Simulation summary

[RPBE//r2SCAN+rVV10] clean 2×1-reconstructed Si(001) surface containing rebonded SB steps, reaction SiH3CH3(g) → SiH2CH3* + H* (dissociative adsorption) at two neighbouring rebonded atoms at a step's foot (bare Si and bare Si), 4.73 nm² slab cell (remark: r2SCAN+rVV10 missed its lab check on barriers; other bonds change too; the steps were kept buckled, though a level form with spins is lower in some methods): activation barrier (from the adsorbed state) = 0.21 eV
[r2SCAN+rVV10] bare zinc-blende ZnS(110), etch step HBr(g) → Br (on 1 Zn) + H (on 1 S) (HBr splitting its H-Br bond, starting over Zn and S), 1.22 nm² cell (remark: not checked against measurements; no saddle was found; the barrier from the intact adsorbed state is unknown): activation barrier (from the start of the path) = 0.00 eV
[rev-vdW-DF2//r2SCAN+rVV10] α-cristobalite SiO2(101) surface with a single-silanol density of 4.9 nm⁻², reaction O-Mo(NtBu)2(NMe2)* + NH3 → O-Mo(NtBu)2(NH2)* + HNMe2 (co-reactant's ligand exchange; following O-H* + Mo(NtBu)2(NMe2)2 → O-Mo(NtBu)2(NMe2)* + HNMe2; the grafted Mo is bonded to one O of the surface), 1.63 nm² slab cell (remark: r2SCAN+rVV10 missed its lab check on barriers; a higher saddle may lie on the way; a lower path may exist): activation barrier (from the adsorbed state) = 1.16 eV, transition-state energy (relative to the separated reactants) = 0.51 eV, reverse barrier (from the adsorbed products) = 0.67 eV
[HSE06-D3(BJ)//r2SCAN+rVV10] amorphous TiO2 with 4.1 OH per nm², reaction HfCp(OMe)3 → Hf(C5H5)(OMe)2* + OMe* (HfCp(OMe)3 = (cyclopentadienyl)trimethoxohafnium), 1.46 nm² cell (remark: r2SCAN+rVV10 missed its lab check on barriers; one patch of a glass that a learned potential made; the saddle may be that of another motion): activation barrier (from the adsorbed state) = 0.65 eV, transition-state energy (relative to the separated reactants) = -1.60 eV